Simulation summary

Compound, System, Theory, Remark, Highest filled level relative to the wurtzite film's (aligned at the anions) [eV], Lowest empty level relative to the wurtzite film's (aligned at the anions) [eV]
"(Mg, Ti) co-doped layered hexagonal AlN with 8.33% Mg and 8.33% Ti on the cation sites, layers held flat", "clamped to the wurtzite phase's (0001) plane at +1% biaxial strain, one quasi-random Al40Mg4Ti4N48 cell", HSE06 on r2SCAN+rVV10 geometries, not checked against measurements, 1.05, 0.12